Calculated properties

Within PBEsol at r2SCAN's lattice, the Al-O pair (Al_Ga–O_i) in monoclinic IGZO in No. 10 (C1-symmetry configuration with q = +2, row-wise Ga–Zn order) is found to have a mean distance from O to 2 O neighbours (for the defect's O) of 1.459 Å and a mean distance from Al to 3 O neighbours (for the defect's Al) of 1.798 Å.
Within RPBE at r2SCAN's lattice, the O-O pair (O_i–O_i) in monoclinic zirconia in No. 14 (charge state +2, C1 symmetry) is found to have a mean distance from O to 2 O neighbours (for the defect's O with the shorter distance to its nearest O) of 1.512 Å and a bond length O-O (the 2nd shortest at the defect) of 1.491 Å.